Task: estimate the PBEsol result for a (10-10) surface slab of GaF3 (approx. thickness 7 Å, Br instead of the outermost F).
Answer: ionization potential (IP) 7.88 eV

Q: What does LDA give for the (110) facet of TaCoNiAl (space group F-43m) (film thickness 8.3 Å)?
A: The D(E) averaged from about 0.2 eV below to about 0.2 eV above EF is 0.831 states/eV per atom.

Task: estimate the r²SCAN result for Cs2Rh2NiS4 (space group Fmmm) (remark: doubtful).
Answer: lowest optical phonon frequency at Γ (imaginary shown as negative) 54.60 cm-1

Q: What does TM give for a neutral Pd vacancy (next to 2 Cu and 10 Pd) in Pd7Cu (space group Fm-3m) (32-atom cell, Pd-rich) (remark: doubtful: it includes the strain energy of another functional's geometry)?
A: The defect formation enthalpy ΔHf is 1.74 eV.

Q: What does HSE12+SOC give for the (11-20) facet of KNaHg2Br6 (space group R-3) (film thickness 10.7 Å) (remark: doubtful: it includes the strain energy of another functional's geometry)?
A: The E_surf is 0.01 J/m2.

Q: What does PBEsol give for IrRhCoAl3 (space group Pmm2)?
A: The D(E) averaged from about 0.4 eV below to about 0.4 eV above EF is 0.372 states/eV per atom, the max. atomic spin moment ms is 0.000 μB and the spin polarisation near the Fermi level is 2.06 %.

Task: estimate the mBEEF result for a substitutional Co impurity at the Ni site in Zr2NiAl8 (space group P4/mmm) (substitution level 1/4) (remark: doubtful: it includes the strain energy of another functional's geometry).
Answer: ΔE_sub 0.02 eV

Q: What does r²SCAN give for a substitutional Co impurity at the Pd site in Y4Pd2Ag (space group R-3m) (substitution level 1/8)?
A: The D(E) averaged from about 0.4 eV below to about 0.4 eV above EF is 0.759 states/eV per atom.

Q: What does r²SCAN give for a (110) surface slab of WIr (slab thickness ca. 8 Å, Miller indices {100} in the underlying cubic lattice, Co substitution at the outermost Ir positions) (remark: doubtful)?
A: The workfunction is 4.27 eV.

Task: estimate the PBEsol result for Sr substituting for Ca in CaSi2 (space group I41/amd) (1 in 18).
Answer: D(E) averaged from about 0.4 eV below to about 0.4 eV above EF 0.284 states/eV per atom

Task: estimate the HSE06+D3(BJ) result for Cd substituting for Bi (site 3 of 4) in Bi4Sb2S2Te7 (space group P1) (1 in 8) (remark: doubtful: it includes the strain energy of another functional's geometry).
Answer: ΔE_sub 0.13 eV

Q: What does HSE06 give for Hf4Zr4CN7 (space group Cm)?
A: The D(E) averaged from about 0.4 eV below to about 0.4 eV above EF is 0.253 states/eV per atom.